{"formula": "stepped Mo(321) with one top-plane Mo atom replaced by Pd", "xc": "rev-vdW-DF2", "signed vertical distance of Pd above the clean slab's top atoms [Å]": 0.08, "off-center displacement of Pd [Å]": 0.10, "closest palladium–molybdenum contact distance [Å]": 2.64, "Pd Bader charge [e]": -0.73, "maximum displacement of the host atoms [Å]": 0.10}
{"formula": "substitutional Pd at the Mo site 0.6 Å below the Si-terminated Mo₃Si(110) surface", "xc": "rev-vdW-DF2", "signed vertical distance of Pd above the clean slab's top atoms [Å]": -0.41, "off-center displacement of Pd [Å]": 0.25, "closest palladium–silicon contact distance [Å]": 2.52, "closest palladium–molybdenum contact distance [Å]": 2.75, "Pd Bader charge [e]": -0.45, "maximum displacement of the host atoms [Å]": 0.05}
{"formula": "one palladium atom replacing a host atom 1.7 Å beneath the (100) face of ferromagnetic nickel", "xc": "rev-vdW-DF2", "signed vertical distance of Pd above the clean slab's top atoms [Å]": -1.64, "off-center displacement of Pd [Å]": 0.05, "closest palladium–nickel contact distance [Å]": 2.50, "Pd Bader charge [e]": -0.30, "change in slab magnetic moment [μ_B]": -0.2, "maximum displacement of the host atoms [Å]": 0.11}